Calculated properties

[ωB97X-D3(BJ)] the gas-phase ligand exchange InF3 + SnCl4 → InClF2 + SnCl3F: In-F distance (reacting bond in the first reactant) = 1.92 Å, In-F Mayer bond order (reacting bond in the first reactant) = 0.91, Hirshfeld charge on the In in the first reactant = 0.99 e, Sn-Cl distance (reacting bond in the second reactant) = 2.28 Å, Sn-Cl Mayer bond order (reacting bond in the second reactant) = 1.04, Hirshfeld charge on the Sn in the second reactant = 0.56 e
[ωB97X-D3(BJ)] post-reaction complex of the ligand exchange AlF3 + In(CH3)3 → Al(CH3)F2 + In(CH3)2F in the gas phase, S = 0: In-F distance (bond that the reaction forms) = 2.23 Å, In-F Mayer bond order (bond that the reaction forms) = 0.25